DFT results

Calculations on volume diffusion of beryllium in rhodium with r²SCAN (remark: this method missed its lab check) yield a Qd, including any defect formation of 3.01 eV.
With r²SCAN, we obtain for W diffusion along the Σ7 (21-30)[0001] symmetric tilt grain boundary in hcp Ru (remark: this method missed its lab check) an activation energy for diffusion along [0001] (including any defect formation energy) of 2.68 eV and an activation energy for diffusion along [4-510] (including any defect formation energy) of 3.73 eV.
Calculations on C diffusion along the Σ27 (115)[1-10] symmetric tilt grain boundary in fcc Cu with GGA-PBEsol (remark: the same calculation in r2SCAN missed its lab check) yield an activation energy for diffusion along [1-10] (including any defect formation energy) of 0.45 eV, an activation energy for diffusion along [55-2] (including any defect formation energy) of 1.58 eV, an activation energy in the easiest direction minus the bulk value of -0.75 eV and a segregation-corrected activation energy difference, Qgb + E_seg − Q_bulk (easiest direction) of -1.34 eV.